{"formula": "MgO:Be (rock salt, 6 Be_Mg in 16 f.u.)", "case": "quasi-random site occupation (one cell), zero-stress geometry", "xc": "r2SCAN+rVV10", "remark": "not checked against measurements; the rock-salt cell is probably only metastable; the rock-salt cell is far from its ideal form", "E − [0.625 E(rs-MgO) + 0.375 E(wz-BeO)] [meV per formula unit]": 414.6}